Hf3Zr3GeSi2 in P-62m, hexagonal, (11-20) in-plane biaxial strain of +1% by HSE -> calculated band gap 0.00 eV
Y2Cr2C3 in C2/m, monoclinic, +2% (001) biaxial strain, out-of-plane dimension fixed by HSE -> calculated band gap 0.00 eV
Ba2ZnPBi in Cmc21, orthorhombic by GGA-PBEsol -> calculated band gap 0.00 eV
TiAgZn2 in Fm-3m, cubic by HSE -> calculated band gap 0.00 eV
ZnRhCl6 in R-3 by r²SCAN -> calculated band gap 0.00 eV
Ca2Al2S5 in P-3m1, on the lattice of Ca2Al2Se5 by MN12-SX -> calculated band gap 2.55 eV
diplatinum silicide in I4/mmm, tetragonal, +2% [110] uniaxial strain, lateral dimensions fixed by GGA-PBEsol -> calculated band gap 0.00 eV
C2H4Sb4 in P21/c, +1% biaxial strain in the (010) plane by HSE06+D3(BJ) -> calculated band gap 0.00 eV